Computed values

At the DFT (r2SCAN) level, an In atom (bonded to 6 O and 1 H; to 5 O without the defect; 2.06 Å from the defect) at interstitial H (charge -1; as H on metal; nearest metals In at 1.9 Å, In at 2.1 Å, Ga at 2.2 Å, Zn at 3.0 Å and Zn at 3.1 Å) in amorphous oxide with a metal composition of In:Ga:Zn = 5:1:3 (remark: not checked against measurements; a learned potential made the glass; usually not the lowest form at this charge; without the cell's charged background, about 0.2 eV higher per unit of positive charge; with the core hole its sign may differ) shows an initial-state chemical shift of the In 1s binding energy from its mean in the defect-free film of 0.32 eV and an initial-state contribution to the In 1s binding energy shift, referenced to the same atom with no defect present of -0.02 eV.

At the DFT (r2SCAN) level, an In atom (neighbours O at 2.00, 2.03, 2.09 and 2.12 Å; nearest metal In at 3.16 Å; 2.61 Å from the defect) at an O vacancy (charge +2; the missing O was bonded to 3 In and 1 Zn; nearest metals In at 2.4 Å, Zn at 2.5 Å, In at 2.6 Å, In at 2.6 Å and In at 3.4 Å) in amorphous oxide with a metal composition of In:Ga:Zn = 2:1:1 (remark: not checked against measurements; a learned potential made the glass; without the cell's charged background, about 0.2 eV higher per unit of positive charge; with the core hole its sign may differ) shows an initial-state chemical shift of the In 1s binding energy from its mean in the defect-free film of 0.71 eV and an initial-state contribution to the In 1s binding energy shift, referenced to the same atom with no defect present of 0.44 eV.

According to DFT (r2SCAN), an In atom (bonded to 5 O and 1 H; to 6 O without the defect; 2.20 Å from the defect) at interstitial H (charge -1; as H on metal; nearest metals Zn at 1.7 Å, Zn at 1.8 Å, In at 2.2 Å, Zn at 3.3 Å and Zn at 3.3 Å) in indium zinc oxide (amorphous, 1 In per 1 Zn) (remark: not checked against measurements; a learned potential made the glass; usually not the lowest form at this charge; includes a lasting rearrangement of the glass; without the cell's charged background, about 0.2 eV higher per unit of positive charge; with the core hole its sign may differ) has an initial-state chemical shift of the In 1s binding energy from its mean in the defect-free film of -0.03 eV and an initial-state contribution to the In 1s binding energy shift, referenced to the same atom with no defect present of 0.24 eV.

At the DFT (r2SCAN) level, an In atom (bonded to 6 O; 3.85 Å from the defect) at an O vacancy holding one H (charge -1; as H on metal; the missing O was bonded to 1 In and 3 Zn; nearest metals In at 1.6 Å, In at 1.8 Å, Zn at 2.0 Å, Zn at 3.6 Å and In at 3.9 Å) in amorphous InGaZnO4 quenched at 270 K/ps (remark: not checked against measurements; a learned potential made the glass; metals trap two of the electrons, and in HSE06 such forms are almost never as stable as charge +1; includes a lasting rearrangement of the glass; without the cell's charged background, about 0.2 eV higher per unit of positive charge; with the core hole its sign may differ) shows an initial-state chemical shift of the In 1s binding energy from its mean in the defect-free film of -0.19 eV and an initial-state contribution to the In 1s binding energy shift, referenced to the same atom with no defect present of 0.04 eV.

According to DFT (r2SCAN), an In atom (bonded to 5 O; 3.02 Å from the defect) at interstitial H (charge -1; as a hydroxyl; nearest metals Ga at 2.5 Å, In at 2.7 Å, Ga at 2.8 Å, In at 3.0 Å and Zn at 3.1 Å) in amorphous oxide with a metal composition of In:Ga:Zn = 1:1:2 (remark: not checked against measurements; a learned potential made the glass; the structure isn't a minimum in HSE06; metals trap two of the electrons, and in HSE06 such forms are almost never as stable as charge +1; includes a lasting rearrangement of the glass; without the cell's charged background, about 0.2 eV higher per unit of positive charge; with the core hole its sign may differ) has an initial-state chemical shift of the In 1s binding energy from its mean in the defect-free film of 0.01 eV and an initial-state contribution to the In 1s binding energy shift, referenced to the same atom with no defect present of 0.51 eV.

At the DFT (r2SCAN) level, an In atom (neighbours O at 2.06, 2.17, 2.20 and 2.44 Å; H at 1.75 Å; nearest metal Zn at 3.07 Å; 1.75 Å from the defect) at an O vacancy holding two H (charge 0; as two H on metals; the missing O was bonded to 1 In and 3 Zn; nearest metals Zn at 1.9 Å, Zn at 2.1 Å, In at 2.1 Å, Zn at 2.8 Å and Zn at 3.3 Å) in amorphous oxide with a metal composition of In:Ga:Zn = 3:1:1 (remark: not checked against measurements; a learned potential made the glass; with the core hole its sign may differ) shows an initial-state chemical shift of the In 1s binding energy from its mean in the defect-free film of 0.53 eV and an initial-state contribution to the In 1s binding energy shift, referenced to the same atom with no defect present of 0.10 eV.

According to DFT (r2SCAN), an In atom (bonded to 5 O; to 6 O without the defect; 2.49 Å from the defect) at an O vacancy holding one H (charge +1; as H on metal; the missing O was bonded to 3 In; nearest metals In at 2.1 Å, In at 2.3 Å, In at 2.5 Å, In at 3.1 Å and In at 3.2 Å) in indium zinc oxide (amorphous, 5 In per 1 Zn) (remark: not checked against measurements; a learned potential made the glass; without the cell's charged background, about 0.2 eV higher per unit of positive charge; with the core hole its sign may differ) has an initial-state chemical shift of the In 1s binding energy from its mean in the defect-free film of -0.06 eV and an initial-state contribution to the In 1s binding energy shift, referenced to the same atom with no defect present of 0.41 eV.

According to DFT (r2SCAN), an In atom (bonded to 6 O; 3.40 Å from the defect) at an O vacancy holding two H (charge +2; as one H on metal and a hydroxyl; the missing O was bonded to 1 In, 2 Ga and 1 Zn; nearest metals Ga at 1.7 Å, Ga at 2.2 Å, In at 2.4 Å, Zn at 2.5 Å and Zn at 3.6 Å) in amorphous oxide with a metal composition of In:Ga:Zn = 1:2:1 (remark: not checked against measurements; a learned potential made the glass; without the cell's charged background, about 0.2 eV higher per unit of positive charge; with the core hole its sign may differ) has an initial-state chemical shift of the In 1s binding energy from its mean in the defect-free film of 0.07 eV and an initial-state contribution to the In 1s binding energy shift, referenced to the same atom with no defect present of 0.35 eV.

At the DFT (r2SCAN) level, an In atom (bonded to 7 O; 3.59 Å from the defect) at an O vacancy (charge 0; the missing O was bonded to 3 In; nearest metals In at 1.5 Å, In at 1.8 Å, In at 3.0 Å, In at 3.6 Å and In at 3.7 Å) in amorphous form of In2O3 (remark: not checked against measurements; a learned potential made the glass; with the core hole its sign may differ) shows an initial-state chemical shift of the In 1s binding energy from its mean in the defect-free film of -0.04 eV and an initial-state contribution to the In 1s binding energy shift, referenced to the same atom with no defect present of -0.05 eV.

According to DFT (r2SCAN), an In atom (with a share of the trapped electrons; neighbours O at 2.18, 2.21, 2.24 and 2.30 Å; nearest metal Zn at 2.70 Å; 3.6 Å from the defect) at interstitial H (charge -1; as a hydroxyl; nearest metals Zn at 2.3 Å, Zn at 2.4 Å, Zn at 2.5 Å, Zn at 2.7 Å and Zn at 2.9 Å) in indium zinc oxide (amorphous, 1 In per 3 Zn) (remark: not checked against measurements; a learned potential made the glass; it may ionize in a larger cell; metals trap two of the electrons, and in HSE06 such forms are almost never as stable as charge +1; includes a lasting rearrangement of the glass; without the cell's charged background, about 0.2 eV higher per unit of positive charge; with the core hole its sign may differ) has an initial-state chemical shift of the In 1s binding energy from its mean in the defect-free film of 0.14 eV and an initial-state contribution to the In 1s binding energy shift, referenced to the same atom with no defect present of 0.42 eV.

According to DFT (r2SCAN), an In atom (bonded to 5 O; 3.93 Å from the defect) at an O vacancy holding two H (charge 0; as two H on metals; the missing O was bonded to 1 In, 1 Ga and 2 Zn; nearest metals Ga at 1.9 Å, Zn at 2.1 Å, Zn at 2.1 Å, In at 2.4 Å and Zn at 3.3 Å) in amorphous oxide with a metal composition of In:Ga:Zn = 2:1:3 (remark: not checked against measurements; a learned potential made the glass; with the core hole its sign may differ) has an initial-state chemical shift of the In 1s binding energy from its mean in the defect-free film of -0.61 eV and an initial-state contribution to the In 1s binding energy shift, referenced to the same atom with no defect present of 0.07 eV.

According to DFT (r2SCAN), an In atom (bonded to 5 O; 2.92 Å from the defect) at an O vacancy holding two H (charge +2; as one H on metal and a hydroxyl; the missing O was bonded to 3 In and 1 Ga; nearest metals In at 2.2 Å, In at 2.2 Å, In at 2.3 Å, Ga at 2.4 Å and In at 3.1 Å) in amorphous oxide with a metal composition of In:Ga:Zn = 4:1:1 (remark: not checked against measurements; a learned potential made the glass; without the cell's charged background, about 0.2 eV higher per unit of positive charge; with the core hole its sign may differ) has an initial-state chemical shift of the In 1s binding energy from its mean in the defect-free film of -0.04 eV and an initial-state contribution to the In 1s binding energy shift, referenced to the same atom with no defect present of 0.12 eV.

According to DFT (r2SCAN), an In atom (bonded to 5 O; 2.69 Å from the defect) at an O vacancy (charge 0; the missing O was bonded to 1 In and 2 Ga; nearest metals Ga at 1.5 Å, Ga at 1.6 Å, In at 2.7 Å, Zn at 3.3 Å and In at 3.5 Å) in amorphous oxide with a metal composition of In:Ga:Zn = 1:3:2 (remark: not checked against measurements; a learned potential made the glass; with the core hole its sign may differ) has an initial-state chemical shift of the In 1s binding energy from its mean in the defect-free film of 0.54 eV and an initial-state contribution to the In 1s binding energy shift, referenced to the same atom with no defect present of 0.24 eV.

At the DFT (r2SCAN) level, an In atom (bonded to 5 O; to 6 O without the defect; 3.68 Å from the defect) at interstitial H (charge -1; as a hydroxyl; nearest metals Zn at 2.3 Å, Zn at 2.5 Å, In at 2.6 Å, In at 2.6 Å and In at 2.9 Å) in amorphous oxide with a metal composition of In:Ga:Zn = 3:1:2 (remark: not checked against measurements; a learned potential made the glass; it may ionize in a larger cell; metals trap two of the electrons, and in HSE06 such forms are almost never as stable as charge +1; without the cell's charged background, about 0.2 eV higher per unit of positive charge; with the core hole its sign may differ) shows an initial-state chemical shift of the In 1s binding energy from its mean in the defect-free film of 0.19 eV and an initial-state contribution to the In 1s binding energy shift, referenced to the same atom with no defect present of 0.05 eV.

At the DFT (r2SCAN) level, an In atom (bonded to 5 O; 2.62 Å from the defect) at an O vacancy holding two H (charge +2; as one H on metal and a hydroxyl; the missing O was bonded to 1 In, 1 Ga and 2 Zn; nearest metals Zn at 1.8 Å, Zn at 2.0 Å, Ga at 2.2 Å, In at 2.9 Å and Zn at 3.3 Å) in amorphous oxide with a metal composition of In:Ga:Zn = 2:1:2 (remark: not checked against measurements; a learned potential made the glass; without the cell's charged background, about 0.2 eV higher per unit of positive charge; with the core hole its sign may differ) shows an initial-state chemical shift of the In 1s binding energy from its mean in the defect-free film of 0.74 eV and an initial-state contribution to the In 1s binding energy shift, referenced to the same atom with no defect present of 0.53 eV.

At the DFT (r2SCAN) level, an In atom (bonded to 5 O; 3.88 Å from the defect) at an O vacancy (charge +2; the missing O was bonded to 3 In and 1 Zn; nearest metals In at 2.3 Å, Zn at 2.5 Å, In at 2.7 Å, In at 3.2 Å and In at 3.3 Å) in indium zinc oxide (amorphous, 1 In per 2 Zn) (remark: not checked against measurements; a learned potential made the glass; without the cell's charged background, about 0.2 eV higher per unit of positive charge; with the core hole its sign may differ) shows an initial-state chemical shift of the In 1s binding energy from its mean in the defect-free film of 0.21 eV and an initial-state contribution to the In 1s binding energy shift, referenced to the same atom with no defect present of 0.09 eV.

According to DFT (r2SCAN), an In atom (bonded to 6 O; 3.79 Å from the defect) at an O vacancy holding one H (charge -1; as H on metal; the missing O was bonded to 1 In and 3 Zn; nearest metals Zn at 1.6 Å, Zn at 1.8 Å, In at 2.0 Å, Zn at 2.1 Å and Zn at 3.5 Å) in amorphous oxide with a metal composition of In:Ga:Zn = 1:1:4 (remark: not checked against measurements; a learned potential made the glass; it may ionize in a larger cell; metals trap two of the electrons, and in HSE06 such forms are almost never as stable as charge +1; without the cell's charged background, about 0.2 eV higher per unit of positive charge; with the core hole its sign may differ) has an initial-state chemical shift of the In 1s binding energy from its mean in the defect-free film of -0.24 eV and an initial-state contribution to the In 1s binding energy shift, referenced to the same atom with no defect present of 0.06 eV.

According to DFT (r2SCAN), an In atom (bonded to 5 O; to 4 O without the defect; 2.64 Å from the defect) at interstitial H (charge -1; as a hydroxyl; nearest metals In at 2.6 Å, In at 2.6 Å, In at 2.7 Å, Ga at 2.8 Å and In at 2.8 Å) in amorphous oxide with a metal composition of In:Ga:Zn = 2:2:1 (remark: not checked against measurements; a learned potential made the glass; it may ionize in a larger cell; metals trap two of the electrons, and in HSE06 such forms are almost never as stable as charge +1; without the cell's charged background, about 0.2 eV higher per unit of positive charge; with the core hole its sign may differ) has an initial-state chemical shift of the In 1s binding energy from its mean in the defect-free film of 0.59 eV and an initial-state contribution to the In 1s binding energy shift, referenced to the same atom with no defect present of 0.19 eV.

According to DFT (r2SCAN), an In atom (bonded to 5 O; 3.02 Å from the defect) at interstitial H (charge -1; as H on metal; nearest metals In at 1.8 Å, In at 2.0 Å, Ga at 2.8 Å, In at 3.0 Å and In at 3.6 Å) in indium gallium oxide (amorphous, 1 In per 2 Ga) (remark: not checked against measurements; a learned potential made the glass; usually not the lowest form at this charge; includes a lasting rearrangement of the glass; without the cell's charged background, about 0.2 eV higher per unit of positive charge; with the core hole its sign may differ) has an initial-state chemical shift of the In 1s binding energy from its mean in the defect-free film of -0.07 eV and an initial-state contribution to the In 1s binding energy shift, referenced to the same atom with no defect present of 0.07 eV.

According to DFT (r2SCAN), an In atom (bonded to 6 O; 3.44 Å from the defect) at an O vacancy holding one H (charge +1; as H on metal; the missing O was bonded to 2 In and 2 Ga; nearest metals In at 2.2 Å, Ga at 2.4 Å, Ga at 2.4 Å, In at 2.8 Å and Ga at 3.4 Å) in indium gallium oxide (amorphous, 1 In per 1 Ga) (remark: not checked against measurements; a learned potential made the glass; without the cell's charged background, about 0.2 eV higher per unit of positive charge; with the core hole its sign may differ) has an initial-state chemical shift of the In 1s binding energy from its mean in the defect-free film of 0.20 eV and an initial-state contribution to the In 1s binding energy shift, referenced to the same atom with no defect present of -0.06 eV.

According to DFT (r2SCAN), an In atom (bonded to 5 O; to 6 O without the defect; 2.20 Å from the defect) at an O vacancy (charge +2; the missing O was bonded to 1 In, 2 Ga and 1 Zn; nearest metals In at 2.2 Å, Ga at 2.2 Å, Ga at 2.4 Å, Zn at 3.1 Å and Ga at 3.2 Å) in amorphous oxide with a metal composition of In:Ga:Zn = 4:2:3 (remark: not checked against measurements; a learned potential made the glass; the structure isn't a minimum in HSE06; without the cell's charged background, about 0.2 eV higher per unit of positive charge; with the core hole its sign may differ) has an initial-state chemical shift of the In 1s binding energy from its mean in the defect-free film of 0.43 eV and an initial-state contribution to the In 1s binding energy shift, referenced to the same atom with no defect present of 0.46 eV.

At the DFT (r2SCAN) level, an In atom (neighbours O at 2.02, 2.11, 2.11 and 2.19 Å; nearest metal Ga at 3.07 Å; 2.5 Å from the defect) at an O vacancy (charge +2; the missing O was bonded to 3 In; nearest metals In at 2.3 Å, In at 2.5 Å, In at 2.6 Å, In at 2.6 Å and Ga at 3.5 Å) in amorphous In-Ga oxide (In:Ga = 3:1) (remark: not checked against measurements; a learned potential made the glass; without the cell's charged background, about 0.2 eV higher per unit of positive charge; with the core hole its sign may differ) shows an initial-state chemical shift of the In 1s binding energy from its mean in the defect-free film of 0.43 eV and an initial-state contribution to the In 1s binding energy shift, referenced to the same atom with no defect present of 0.46 eV.

According to DFT (r2SCAN), an In atom (bonded to 5 O; 3.17 Å from the defect) at an O vacancy (charge +2; the missing O was bonded to 3 In and 1 Zn; nearest metals Zn at 1.9 Å, In at 2.3 Å, In at 2.6 Å, In at 2.7 Å and In at 3.2 Å) in amorphous In-Zn oxide (In:Zn = 2:1) (remark: not checked against measurements; a learned potential made the glass; without the cell's charged background, about 0.2 eV higher per unit of positive charge; with the core hole its sign may differ) has an initial-state chemical shift of the In 1s binding energy from its mean in the defect-free film of 0.06 eV and an initial-state contribution to the In 1s binding energy shift, referenced to the same atom with no defect present of 0.15 eV.